Formula, Symmetry, Method, Remark, Result
Mn3RhS6, R-3, r2SCAN meta-GGA, -, highest phonon frequency ω_max 366 cm⁻¹; first moment of the normalized phonon density of states 210 cm⁻¹; first-moment Debye temperature 404 K; largest phonon band gap 6 cm⁻¹; zero-point vibrational energy (ZPVE) 39.1 meV per atom; specific isochoric heat capacity c_v at T = 298 K 0.492 kJ/(kg K)
BaPtTeO6, P312, r2SCAN meta-GGA, -, highest phonon frequency ω_max 679 cm⁻¹; frequency of the highest longitudinal optical (LO) mode at the Γ point 676 cm⁻¹; first moment of the normalized phonon density of states 370 cm⁻¹; first-moment Debye temperature 710 K; largest phonon band gap 133 cm⁻¹; zero-point vibrational energy (ZPVE) 68.8 meV per atom
BaCo4Sb2O12, I4/m, r2SCAN+U, -, highest phonon frequency ω_max 810 cm⁻¹; frequency of the highest longitudinal optical (LO) mode at the Γ point 807 cm⁻¹; first moment of the normalized phonon density of states 427 cm⁻¹; first-moment Debye temperature 819 K; largest phonon band gap 65 cm⁻¹; zero-point vibrational energy (ZPVE) 79.4 meV per atom
HgZnS2, I-42d, r2SCAN meta-GGA, -, highest phonon frequency ω_max 330 cm⁻¹; frequency of the highest longitudinal optical (LO) mode at the Γ point 330 cm⁻¹; first moment of the normalized phonon density of states 179 cm⁻¹; first-moment Debye temperature 343 K; largest phonon band gap 43 cm⁻¹; zero-point vibrational energy (ZPVE) 33.3 meV per atom
trirutile cobalt tantalate, -, r2SCAN+U, -, highest phonon frequency ω_max 888 cm⁻¹; first moment of the normalized phonon density of states 361 cm⁻¹; first-moment Debye temperature 693 K; largest phonon band gap 7 cm⁻¹; zero-point vibrational energy (ZPVE) 67.2 meV per atom; specific isochoric heat capacity c_v at T = 298 K 0.330 kJ/(kg K)
Ba3Bi2Te2S4, R-3m, r2SCAN+rVV10, -, highest phonon frequency ω_max 266 cm⁻¹; frequency of the highest longitudinal optical (LO) mode at the Γ point 266 cm⁻¹; first moment of the normalized phonon density of states 118 cm⁻¹; first-moment Debye temperature 226 K; largest phonon band gap 0 cm⁻¹; zero-point vibrational energy (ZPVE) 21.9 meV per atom
SrIrO4, Pbcm, r2SCAN meta-GGA, "may be too low, without LO-TO splitting", highest phonon frequency ω_max 765 cm⁻¹
α-bismuth octaborate, -, r2SCAN meta-GGA, -, highest phonon frequency ω_max 1558 cm⁻¹; frequency of the highest longitudinal optical (LO) mode at the Γ point 1558 cm⁻¹; first moment of the normalized phonon density of states 628 cm⁻¹; first-moment Debye temperature 1205 K; largest phonon band gap 55 cm⁻¹; zero-point vibrational energy (ZPVE) 116.9 meV per atom
Ag3HfF7, Cm, r2SCAN meta-GGA, -, highest phonon frequency ω_max 559 cm⁻¹; frequency of the highest longitudinal optical (LO) mode at the Γ point 559 cm⁻¹
Bi2Cu2O2TeSe, P4mm, r2SCAN meta-GGA, "may be too low, without LO-TO splitting", highest phonon frequency ω_max 465 cm⁻¹
KLi3B4O8, R-3, r2SCAN meta-GGA, -, highest phonon frequency ω_max 1472 cm⁻¹; frequency of the highest longitudinal optical (LO) mode at the Γ point 1472 cm⁻¹; first moment of the normalized phonon density of states 581 cm⁻¹; first-moment Debye temperature 1115 K; largest phonon band gap 91 cm⁻¹; zero-point vibrational energy (ZPVE) 108.1 meV per atom
Hf7TiO16, P1, r2SCAN meta-GGA, -, highest phonon frequency ω_max 801 cm⁻¹; frequency of the highest longitudinal optical (LO) mode at the Γ point 801 cm⁻¹; first moment of the normalized phonon density of states 370 cm⁻¹; first-moment Debye temperature 709 K; largest phonon band gap 0 cm⁻¹; zero-point vibrational energy (ZPVE) 68.8 meV per atom
CaGe2O5, P-1, r2SCAN meta-GGA, -, highest phonon frequency ω_max 891 cm⁻¹; first moment of the normalized phonon density of states 402 cm⁻¹; first-moment Debye temperature 771 K; largest phonon band gap 51 cm⁻¹; zero-point vibrational energy (ZPVE) 74.8 meV per atom; specific isochoric heat capacity c_v at T = 298 K 0.546 kJ/(kg K)
cubic Ni-I boracite (Ni3B7O13I), -, r2SCAN+U, -, highest phonon frequency ω_max 1279 cm⁻¹; first moment of the normalized phonon density of states 611 cm⁻¹; first-moment Debye temperature 1171 K; largest phonon band gap 9 cm⁻¹; zero-point vibrational energy (ZPVE) 113.6 meV per atom; specific isochoric heat capacity c_v at T = 298 K 0.554 kJ/(kg K)
anti-Ruddlesden-Popper Ca4Sb2O, I4/mmm, r2SCAN+rVV10, -, highest phonon frequency ω_max 431 cm⁻¹; frequency of the highest longitudinal optical (LO) mode at the Γ point 400 cm⁻¹; first moment of the normalized phonon density of states 175 cm⁻¹; first-moment Debye temperature 335 K; largest phonon band gap 12 cm⁻¹; zero-point vibrational energy (ZPVE) 32.5 meV per atom
C2H3CuO2, P2_1/m, r2SCAN+rVV10, has imaginary modes, highest phonon frequency ω_max 3173 cm⁻¹